| Compound | Method | Remark | Result |
|---|---|---|---|
| loss of one H atom from adsorbed CH₃C to the Ru(101̄1) surface, leaving CH₂C* and H* | RPBE//rev-vdW-DF2 | - | Ea from the adsorbed reactant 0.72 eV |
| the reaction Mo(CH2CHCH2)Cp(CO)2* → Mo(cyclo[CCHCHCHCH])(CH2CHCH2)(CO)2* + H* on Mo(110) | rev-vdW-DF2 | this method missed its lab check; it probably has a faster way to split | Ea from the adsorbed reactant 0.95 eV; TS energy vs. gas-phase reactant -4.22 eV |